First-principles data

1. ordered SnS0.5Se1.5 (No. 164), cell parameters taken from W2SSe3: r2SCAN calculated band gap Eg 0.00 eV
2. cubic MgNaF3: r2SCAN calculated band gap Eg 6.99 eV
3. 27R-SiC: PBE calculated band gap Eg 2.02 eV; vs experimental value: SiC (4H, P63mc): band gap = 3.2 eV (300 K)
4. TaInBa2O6 (No. 123), ε_biax = -1.5% in the (110) plane, all other strains zero: HSE06@PBE calculated band gap Eg 2.12 eV
5. AlBN2 (No. 187): HSE06 calculated band gap Eg 3.80 eV
6. In4NP3 (No. 160), under uniaxial strain of -3% in the [1-100] direction, other dimensions fixed: HSE06 (remark: doubtful: the step to a band edge, which was taken from another method's bands, may not hold here) calculated band gap Eg 0.00 eV
7. CdMg5O6 (No. 12): HSE06@PBE calculated band gap Eg 4.55 eV
8. Ti3VSi2Ge2 (No. 6), cell parameters taken from HfTi3Si2Ge2: revPBE calculated band gap Eg 0.00 eV
9. Pb3Hg2S5 (C2/m): vdW-DF-cx calculated band gap Eg 0.45 eV
10. Cd2CaAs2 (No. 164): r2SCAN calculated band gap Eg 0.75 eV
11. Zr2CN (No. 166), biaxially strained by +0.5% in the (0001) plane: rev-vdW-DF2 calculated band gap Eg 0.00 eV
12. Zr3HfC3N (No. 160): r2SCAN calculated band gap Eg 0.00 eV
13. InGa2Al2N5 (R3m), -2.4% biaxial strain in the (11-20) plane: r2SCAN calculated band gap Eg 1.43 eV
14. HfSnSi2O8 (No. 6), Pm configuration, 44% heteroatomic pairs: WC (remark: doubtful: a label or description may not fit the structure that was computed) calculated band gap Eg 2.15 eV
15. HfBaO2S (No. 123), cell parameters taken from PbHfO2S: HSE06@PBE calculated band gap Eg 3.42 eV
16. SnHfO4 (No. 65), ε_[010] = -1%, uniaxial: HSE06@PBE calculated band gap Eg 3.93 eV
17. HfSiO4 (No. 47), at 5 GPa: HSE06@PBE calculated band gap Eg 3.92 eV; vs experimental value: HfSiO4 (amorphous) at ambient pressure: band gap = 6.0 eV
18. ordered Mg0.5Zn0.5SiN2 (No. 4): HSE06@PBE calculated band gap Eg 4.93 eV
19. ordered Si0.5Ge0.5 (No. 8), biaxially strained by +1.6% in the (010) plane: HSE06 calculated band gap Eg 1.01 eV; vs experimental value: Si0.5Ge0.5 (alloy, amorphous): optical gap = 1.43 eV (film, hydrogenated a-Si,Ge:H, about 50 at.% Ge, magnetron sputtered, Tauc plot)
20. Tl6AsSbO6 (Cm): HSE06@PBE calculated band gap Eg 2.00 eV
21. 2H-WSe2: r2SCAN calculated band gap Eg 0.98 eV; vs experimental value: band gap = 1.2 eV (n-type)
22. MoNb2S4Se2, nanosheet: PW91 (remark: doubtful: the gap is so narrow that the bands may be crossed or inverted) calculated band gap Eg 0.04 eV
23. VO (No. 166), ε_[0001] = -1%, uniaxial: mBJ calculated band gap Eg 2.33 eV
24. ScTaSb2Cl2 (P2/m), on the lattice of ScTaAs2Cl2: PBE+D3(BJ) calculated band gap Eg 0.00 eV